Calculated properties

compound  case  method  remark  result
Si(100)-(2×1):H,OH in which every dimer carries one OH and one H and every OH sits on the same side of the row  etch step (*Si)2(*SiH)Si(OH) + HCl(g) → (*Si)(*SiH)SiCl(OH) + *SiH (HCl breaking the Si-Si back bond), surface unit cell of 1.18 nm²  transition-state theory on RPBE//r2SCAN+rVV10  r2SCAN+rVV10 missed its lab check on barriers; a lower path may exist  log10 of the gas-surface reaction rate per open site in s⁻¹ at 1 Torr and 25 °C, gas phase as the initial state -35.8; log10 of the gas-surface reaction rate per open site in s⁻¹ at 1 Torr and 250 °C, gas phase as the initial state -19.2; log10 of the gas-surface reaction rate per open site in s⁻¹ at 1 Torr and 600 °C, gas phase as the initial state -10.2
OH-covered SiO2 (101) surface (α-cristobalite model) with 4.9 (Si-O)3Si-OH groups per nm²  etch step (*NH)3SiF + HF(g) → (*NH)2SiF2 + *NH2 (HF breaking the Si-N back bond; NH in place of three of the site's O neighbours), surface unit cell of 1.63 nm²  transition-state theory on RPBE//r2SCAN+rVV10  r2SCAN+rVV10 missed its lab check on barriers  log10 of the gas-surface reaction rate per open site in s⁻¹ at 1 Torr and 25 °C, gas phase as the initial state -10.4; log10 of the gas-surface reaction rate per open site in s⁻¹ at 1 Torr and 250 °C, gas phase as the initial state -5.1; log10 of the gas-surface reaction rate per open site in s⁻¹ at 1 Torr and 600 °C, gas phase as the initial state -2.2; base-10 logarithm of the forward rate constant in s⁻¹ at 25 °C, with the adsorbed state as the initial state -6.0; base-10 logarithm of the forward rate constant in s⁻¹ at 250 °C, with the adsorbed state as the initial state 1.7; base-10 logarithm of the forward rate constant in s⁻¹ at 600 °C, with the adsorbed state as the initial state 5.7
fluorinated α-Al2O3(0001), with 15.3 bridging F per nm²  etch step *AlF3 + HCl(g) → *AlF3-Cl + H (on 1 O) (HCl splitting its H-Cl bond), surface unit cell of 1.37 nm²  transition-state theory on rev-vdW-DF2//r2SCAN+rVV10  not checked against measurements; a lower path may exist; a surface atom is also pulled from its site  log10 of the gas-surface reaction rate per open site in s⁻¹ at 1 Torr and 25 °C, gas phase as the initial state -70.8; log10 of the gas-surface reaction rate per open site in s⁻¹ at 1 Torr and 250 °C, gas phase as the initial state -39.2; log10 of the gas-surface reaction rate per open site in s⁻¹ at 1 Torr and 600 °C, gas phase as the initial state -22.3; base-10 logarithm of the forward rate constant in s⁻¹ at 25 °C, with the adsorbed state as the initial state -63.9
Ge(100)-(2×1):H, one H per surface dimer atom  reaction Ge-H* + SiCl4 → Ge-SiCl3* + HCl (ligand exchange on a hydrogen-ended surface), surface cell area 1.28 nm²  transition-state theory on ωB97M-V//r2SCAN+rVV10 with a CCSD(T) cluster correction  not checked against measurements  common logarithm of the barrier-crossing frequency per free site, in s⁻¹, from the gas at 1 Torr and 100 °C -20.7; common logarithm of the barrier-crossing frequency per free site, in s⁻¹, from the gas at 1 Torr and 200 °C -15.8; common logarithm of the barrier-crossing frequency per free site, in s⁻¹, from the gas at 1 Torr and 300 °C -12.6; common logarithm of the barrier-crossing frequency per free site, in s⁻¹, from the gas at 1 Torr and 400 °C -10.3; base-10 logarithm of the rate constant (s⁻¹) at 100 °C, with the adsorbed state as the initial state -14.8; base-10 logarithm of the rate constant (s⁻¹) at 200 °C, with the adsorbed state as the initial state -8.9
Si3N4 (amorphous, surface NH2: 4.3 nm⁻², surface NH: 4.3 nm⁻²)  etch step (*N)3Si(NH2) + HF(g) → (*N)3SiF + NH3(g) (HF replacing NH2), reaction site: Si, initial bonds to N: 1.72, 1.75, 1.77 and 1.77 Å, bond broken: 1.72 Å, cell area: 1.16 nm²  transition-state theory on r2SCAN+rVV10  this method missed its lab check on barriers; its edge-sharing tetrahedra may be unusually reactive; one patch of a glass that a learned potential made; one site of one small amorphous model; the surface is metastable, as it has a lower form  log10 of the elementary-step rate per free surface site in s⁻¹ from the gas at p = 1 Torr and T = 250 °C 0.9; log10 of the elementary-step rate per free surface site in s⁻¹ from the gas at p = 1 Torr and T = 600 °C 1.3; log10 of the forward rate constant (s⁻¹) at 25 °C, starting from the adsorbed reactant -6.1; log10 of the forward rate constant (s⁻¹) at 250 °C, starting from the adsorbed reactant 1.8; log10 of the forward rate constant (s⁻¹) at 600 °C, starting from the adsorbed reactant 5.9
otherwise hydrogen-covered Si0.75Ge0.25(001)-(2×1) surface, epitaxially strained to the Si lattice parameter (−1.0%)  reaction Si2H6(g) → SiH3* + SiH3* (dissociative adsorption; SiH3 goes to the Si atom and SiH3 to the Ge atom) at the two atoms of one dimer (bare Si and bare Ge), surface cell area 2.36 nm²  transition-state theory on ωB97M-V//r2SCAN+rVV10  r2SCAN+rVV10 missed its lab check on barriers; one random arrangement of the alloy  common logarithm of the barrier-crossing frequency per free site, in s⁻¹, from the gas at 1 Torr and 400 °C -0.2; common logarithm of the barrier-crossing frequency per free site, in s⁻¹, from the gas at 1 Torr and 600 °C 0.3; common logarithm of the barrier-crossing frequency per free site, in s⁻¹, from the gas at 1 Torr and 800 °C 0.7; common logarithm of the barrier-crossing frequency per free site, in s⁻¹, from the gas at 1 Torr and 1000 °C 1.0; base-10 logarithm of the rate constant (s⁻¹) at 400 °C, with the adsorbed state as the initial state 6.5; base-10 logarithm of the rate constant (s⁻¹) at 600 °C, with the adsorbed state as the initial state 7.9
Si0.5Ge0.5(100) with each Si–Ge dimer capped by OH at Si and H at Ge, alternating sides along the row  etch step (*Ge)(*GeH)(*Si)Si(OH) + HBr(g) → (*Ge)(*GeH)SiBr(OH) + *SiH (HBr breaking the Si-Si back bond), target Si bound before the step to O at 1.66 Å, another Si at 2.36 Å and two Ge neighbours at 2.40 and 2.47 Å, 2.36 Å bond severed, in-plane cell area 1.22 nm²  transition-state theory on rev-vdW-DF2//r2SCAN+rVV10  r2SCAN+rVV10 missed its lab check on barriers; a lower path may exist; one random arrangement of the alloy; other bonds change too  log10 of the elementary-step rate per free surface site in s⁻¹ from the gas at p = 1 Torr and T = 25 °C -8.3; log10 of the elementary-step rate per free surface site in s⁻¹ from the gas at p = 1 Torr and T = 250 °C -3.7; log10 of the elementary-step rate per free surface site in s⁻¹ from the gas at p = 1 Torr and T = 600 °C -1.1; log10 of the forward rate constant (s⁻¹) at 25 °C, starting from the adsorbed reactant -4.9; log10 of the forward rate constant (s⁻¹) at 250 °C, starting from the adsorbed reactant 2.8; log10 of the forward rate constant (s⁻¹) at 600 °C, starting from the adsorbed reactant 6.9
(0001) LaF3  ligand transfer F* + SiHCl(CH3)2 → Cl* + SiHF(CH3)2, which hands Cl to a top La atom (originally bonded to 9 F), surface unit cell of 1.33 nm²  transition-state theory on ωB97M-V//r2SCAN+rVV10  r2SCAN+rVV10 missed its lab check on barriers  log10 of the gas-surface reaction rate per open site in s⁻¹ at 1 Torr and 150 °C, gas phase as the initial state -0.1; log10 of the gas-surface reaction rate per open site in s⁻¹ at 1 Torr and 250 °C, gas phase as the initial state -0.1; log10 of the gas-surface reaction rate per open site in s⁻¹ at 1 Torr and 350 °C, gas phase as the initial state -0.1; base-10 logarithm of the forward rate constant in s⁻¹ at 150 °C, with the adsorbed state as the initial state 5.1; base-10 logarithm of the forward rate constant in s⁻¹ at 250 °C, with the adsorbed state as the initial state 6.4; base-10 logarithm of the forward rate constant in s⁻¹ at 350 °C, with the adsorbed state as the initial state 7.2